Calculated properties

amorphous Si3N4 with 4.3 NH2 and 4.3 NH per nm², reaction N-H* + MoO2Cl2 → N-MoO2Cl* + HCl at a full inhibitor layer of benzenethiol (bound by PhSH + NH2* → C6H5S* + NH3; 3.4 per nm²), less one molecule per cell,, 1.16 nm² cell, gas at 10 Pa / transition-state theory on r²SCAN+rVV10 (remark: not checked against measurements; its edge-sharing tetrahedra may be unusually reactive; one patch of a glass that a learned potential made; other bonds change too; the slab has a lower form; with estimated vibrations) / log10 of the back-reaction rate constant in s⁻¹ at 400 °C: 6.3 / activation energy from the local Arrhenius slope for gaseous product desorption at 400 °C: 0.74 eV / log10 of the prefactor of desorption of the gaseous product in s⁻¹ at 400 °C: 15.1 / lg(k_des/s⁻¹) for gaseous product desorption, T = 400 °C: 9.6
W(110) (clean surface), reaction MoF6 → MoF5* + F* at a full inhibitor layer of 3-hexyne (bound by hexyne → C6H9* + ½ H2; 3.4 per nm²), 1.48 nm² cell, gas at 10 Pa / transition-state theory on r²SCAN+rVV10 (remark: not checked against measurements; a product has no bond to the surface, and might desorb; each molecule is taken to wait as the bound ion; from a constrained structure, not a true saddle; its electronic state is in doubt; with estimated vibrations) / log10 of the back-reaction rate constant in s⁻¹ at 400 °C: 9.0
TiN(100) (clean surface), reaction [C6H18NSi2]* + MoO2Cl2 → Cl* + [C6H18NSi2]MoO2Cl* at a full inhibitor layer of hexamethyldisilazane (bound by SiMe3(NHSiMe3) → Si2C6H18N* + ½ H2; 1.7 per nm²), 1.78 nm² cell, gas at 10 Pa / transition-state theory on optB88-vdW//r²SCAN+rVV10 (remark: not checked against measurements; a lower path may exist; from a constrained structure, not a true saddle; in the adsorbed product the ligand only bridges to the surface; its electronic state is in doubt; the top may be a constrained point on the way into the layer; with estimated vibrations) / log10 of the back-reaction rate constant in s⁻¹ at 400 °C: -3.5
amorphous HfO2 with 6.7 OH/nm², reaction O-H* + Hf(NMe2)4 → O-Hf(NMe2)3* + HNMe2 (Hf(NMe2)4 = tetrakis(dimethylamido)hafnium) at a full inhibitor layer of 1,3-dimethylimidazol-2-ylidene (bound by IMe + H* → C5H9N2*; 0.8 per nm²), 1.19 nm² cell, gas at 10 Pa / transition-state theory on ωB97M-V//r²SCAN+rVV10 (remark: not checked against measurements; one patch of a glass that a learned potential made; with estimated vibrations) / log10 of the back-reaction rate constant in s⁻¹ at 250 °C: 2.1 / activation energy from the local Arrhenius slope for gaseous product desorption at 250 °C: 1.00 eV / lg(k_des/s⁻¹) for gaseous product desorption, T = 250 °C: 9.6 / decadic logarithm of the reaction probability per incident molecule at 250 °C: 0.0
Ru(0001) (clean surface), reaction Ta(NMe2)5 → C10H29N5Ta* + H* (by C-H scission; Ta(NMe2)5 = pentakis(dimethylamido)tantalum) at a full inhibitor layer of aniline (bound by aniline → C6H6N* + ½ H2; 1.9 per nm²), 1.57 nm² cell, gas at 10 Pa / transition-state theory on r²SCAN+rVV10 (remark: not checked against measurements; a product has no bond to the surface, and might desorb; with estimated vibrations) / log10 of the back-reaction rate constant in s⁻¹ at 250 °C: 11.9
Cu(111) (clean surface), reaction RuO4 → RuO3* + O* at a full inhibitor layer of methanethiol (bound by MeSH → CH3S* + ½ H2; 6.1 per nm²), 1.48 nm² cell, gas at 10 Pa / transition-state theory on optB88-vdW//r²SCAN+rVV10 (remark: not checked against measurements; with estimated vibrations) / log10 of the back-reaction rate constant in s⁻¹ at 250 °C: 5.7 / decadic logarithm of the reaction probability per incident molecule at 250 °C: -3.4
amorphous Al2O3 with 7.2 OH/nm², reaction [C4H4N]* + MoCl5 → Cl* + [C4H4N]MoCl4 at a full inhibitor layer of pyrrole (bound by pyrrole + OH* → C4H4N* + H2O; 2.7 per nm²), less one molecule per cell,, 1.11 nm² cell, gas at 10 Pa / transition-state theory on r²SCAN+rVV10 (remark: not checked against measurements; from a constrained structure, not a true saddle; in the adsorbed product the ligand only bridges to the surface; one patch of a glass that a learned potential made; the slab has a lower form; with estimated vibrations) / log10 of the back-reaction rate constant in s⁻¹ at 400 °C: 11.3
wurtzite CoO(0001) with 5.7 bridging OH per nm² (a model of native cobalt oxide), reaction O-H* + Hf(OiPr)4 → O-Hf(OiPr)3* + iPrOH (Hf(OiPr)4 = tetraisopropoxohafnium), 1.40 nm² cell, gas at 10 Pa / transition-state theory on r²SCAN+rVV10 (remark: this method missed its lab check on sticking probabilities) / log10 of the back-reaction rate constant in s⁻¹ at 250 °C: 12.5 / decadic logarithm of the reaction probability per incident molecule at 250 °C: 0.0
Mo(110) (clean surface), reaction Mo(C6H6)2 → C12H11Mo* + H* (by C-H scission) at a full inhibitor layer of acetic acid (bound by AcOH → C2H3O* + O* + ½ H2; 3.9 per nm²), less one molecule per cell,, 1.54 nm² cell, gas at 10 Pa / transition-state theory on rev-vdW-DF2//r²SCAN+rVV10 (remark: not checked against measurements; a spectator ligand has slipped on or left its metal; an unconfirmed saddle; the inhibitors move aside, over an unknown barrier; with estimated vibrations) / log10 of the back-reaction rate constant in s⁻¹ at 250 °C: 7.7
bare C54-TiSi2(001), reaction MoCl5 → MoCl4* + Cl* at a full inhibitor layer of (dimethylamino)trimethylsilane (bound by SiMe3(NMe2) → SiC3H9* + C2H6N*; 1.3 per nm²), 1.57 nm² cell, gas at 10 Pa / transition-state theory on optB88-vdW//r²SCAN+rVV10 (remark: not checked against measurements; from a constrained structure, not a true saddle; other bonds change too; the slab has a lower form; with estimated vibrations) / log10 of the back-reaction rate constant in s⁻¹ at 400 °C: 4.0